DFT results

crystal & method & remark & result \\
\hline
amorphous Ta80Y14Al6 oxide & r2SCAN+rVV10 & a learned potential made the glass; this method failed its lab check; its conductivities tend to be low & Allen–Feldman (AF) thermal conductivity at T = 300 K 0.685 W/m-K; thermal diffusivity D at T = 300 K 0.306 mm²/s \\
glassy In₀.₆₆Al₀.₂Zn₀.₁₄O₁.₄₃ & r2SCAN+rVV10 & a learned potential made the glass & material density 6.145 g/cc; E 111.219 GPa; average coordination number of the cations 5.291; bond length (mean) 2.083 angstrom; energy of formation -2.040 eV per atom \\